Simulation summary

| Crystal | Case | Method | Remark | Result |
|---|---|---|---|---|
| amorphous SiO2 with 4.1 OH per nm² | band of the rock of CH3 bonded to C (2 modes per cell) at the reacting site after the step O-H* + SiMe3(NEt2) → O-SiMe2(NEt2)* + CH4, 1.5 nm² cell | rev-vdW-DF2 | such values missed their lab check in r2SCAN+rVV10; one small patch, and a learned potential made the glass; the product may have lower forms | harmonic wavenumber (intensity-weighted mean) 1074 cm-1 |
| β-Si3N4(10-10) with NH2 and NH coverages of 4.5 and 4.5 nm⁻² | band of the antisymmetric deformation of CH3 bonded to Si (6 modes per cell) at the reacting site after the step N-H* + SiMe3(NMe2) → N-SiMe3* + HNMe2, 1.3 nm² cell | HSE06-D3(BJ) | such values missed their lab check in r2SCAN+rVV10; the product may have lower forms | harmonic wavenumber (intensity-weighted mean) 1460 cm-1 |
| amorphous InGaZnO4 with 6.9 OH per nm² | band of the Al-O stretch of O bonded to Al, In and Zn (mixed with the Zn-O stretch of O bonded to Al, In and Zn; the higher in wavenumber of 2 such; one mode per cell) at the reacting site after the step O-H* + O-AlCl2* → (O)2AlCl* + HCl (earlier: AlCl3 monomer binds at O-H and loses Cl as HCl), 1.2 nm² cell | PBEsol | such values missed their lab check in r2SCAN+rVV10; one small patch, and a learned potential made the glass; other bonds also changed, which the equation doesn't show; the product may have lower forms | harmonic wavenumber 642 cm-1 |
| fully passivated Si(100)-2×1 with one NH2 on each dimer atom along one side of the row and one H on each along the other | band of the antisymmetric deformation of CH3 bonded to C (mixed with the antisymmetric deformation of CH3 bonded to N; scissor of CH2 bonded to C and N; 7 modes per cell) at the reacting site after the step N-H* + Hf(NEtMe)4 → N-Hf(NEtMe)3* + HNEtMe, 1.2 nm² cell | PBEsol | the product may have lower forms | harmonic wavenumber (intensity-weighted mean) 1418 cm-1 |